Computed values

crystal	system	theory	remark	result
gaseous NI	name: nitrogen monoiodide	ωB97M-V//ωB97X-D3(BJ)	not checked against measurements; spin-contaminated	first vertical ionization energy 9.88 eV; adiabatic ionization energy (AIE) 9.83 eV; VDE of the anion (dissociated into weakly bound fragments) 2.86 eV
gaseous WCl3(OH)	name: trichloro(hydroxo)tungsten	ωB97M-V//ωB97X-D3(BJ)	not checked against measurements	first vertical ionization energy 8.21 eV; adiabatic ionization energy (AIE) 7.78 eV; EA_vert 1.17 eV; adiabatic electron affinity 2.12 eV; vertical electron detachment energy of the anion 3.05 eV